Simulation summary

PBEsol predicts that InScN2 (#33) has a me* of 0.49 mₑ. PBE+D3 predicts that GaInAl2N4 (#123) (pressurized to 2 GPa) has a me* of 0.27 mₑ. PBE predicts that GaSbO4 (#152) (lattice fixed to that of GaAsO4) has a me* of 0.35 mₑ. PBEsol predicts that In2AlP2Sb (#44) (remark: doubtful: the gap is so narrow that the bands may be inverted) has a me* of 0.06 mₑ. PBEsol predicts that Hf8O13 (#148) (remark: doubtful) has a me* of 0.69 mₑ. PBEsol gives In6P5As (Cm) (+2% uniaxial strain along [001]) a me* of 0.03 mₑ. PBE+U predicts that SrAl2TiO6 (#155) has a me* of 1.22 mₑ. rev-vdW-DF2 predicts that Sn2S3O12 (R-3) (-1% biaxial strain in the (0001) plane) (remark: doubtful) has a me* of 1.91 mₑ. GLLB-SC gives GeSi3 (#156) (+2.4% (0001) biaxial strain, out-of-plane dimension fixed) a me* of 0.29 mₑ. LDA predicts that Sn3Ge3N8 (Pm) (-3% biaxial strain in the (001) plane, other dimensions held) has a me* of 0.22 mₑ. r2SCAN+rVV10 predicts that Ga5AlN6 (R3) has a me* of 0.21 mₑ. GLLB-SC gives Sn4S5Se3 (#156) a me* of 0.35 mₑ. revPBE+D3(BJ) predicts that Cd4SeS3 (P-43m) has a me* of 0.12 mₑ. vdW-DF2 gives Sc2TaBiO8 (#82) (lattice fixed to that of Sc2TaNbO8) a me* of 1.45 mₑ. r²SCAN predicts that Ge3Si5 (#38) ((100)-plane biaxial strain: +2%) has a me* of 0.20 mₑ. SCAN predicts that Ge6SeTe5 (Cm) (-2% biaxial strain in the (001) plane) has a me* of 0.21 mₑ. PBEsol gives AlPb2TaO6 (#25) (lattice fixed to that of ScPb2TaO6) a me* of 0.40 mₑ. WC predicts that NaLi7O4 (#8) ((010)-plane biaxial strain: +1%) has a me* of 0.64 mₑ. r²SCAN predicts that MgCd3Zn2O6 (#156) has a me* of 0.16 mₑ. r²SCAN predicts that PbHg2Zn2S5 (#44) has a me* of 0.48 mₑ. PBEsol predicts that Sr2HfPbO6 (#225) has a me* of 0.32 mₑ. Measurements on InSe (phase not stated) find an electron mass of 0.143 m_e. TASK gives monoclinic InSe (#12) (remark: doubtful) a me* of 0.24 mₑ. GLLB-SC gives LiCuO (I4/mmm) a me* of 0.76 mₑ. RPBE gives MgCdS2 (#160) ((0001)-plane biaxial strain: -1%) a me* of 0.20 mₑ.